Task: estimate the HSE06 ΔSCF on r2SCAN geometries result for the Au_{Si}-Naᵢ associate in Si-I (charge -2, atom: Au with 4 Si at 2.31 to 2.44 Å and 1 Na at 2.55 Å, part of the defect) (remark: such values missed their lab check, which had only other elements; the reference defect: the ground state's spin is unsure; one k-point can split like atoms by about 0.3 eV; the frozen core may make Au's shifts too large).
Answer: Au 4f core-level shift with respect to Au_Si in the -1 charge state -1.20 eV